DFT results

When tetragonal Ga₂BP₃ (I4̄m2) is calculated with HSE06@PBE, the calculated band gap is 1.39 eV.
When trigonal Pb₃SeTe₂ (P3̄m1) is calculated with evGW0@r2SCAN, the calculated band gap is 0.97 eV.
We ran HSE06 on monoclinic SnSi₄Ge₂C (Cm) (remark: doubtful: the cell isn't fully relaxed) and found that its calculated band gap is 0.00 eV.
When rhombohedral Sc₂Rh₃Ge (R3̄m) is calculated with HSE06, the calculated band gap is 0.00 eV.
We ran HSE06 on MnFe2Co (R-3m) and found that its calculated band gap is 0.00 eV.
When monoclinic BaSr₂NiO₄ (C2/c) (under 7.5 GPa) is calculated with HSE06, the calculated band gap is 3.07 eV.
When MgLaZnIn2 (I4mm) is calculated with r2SCAN, the calculated band gap is 0.00 eV.
When orthorhombic Mg₃ZnY₂Si₄ (Fmmm) is calculated with HSE06, the calculated band gap is 0.00 eV.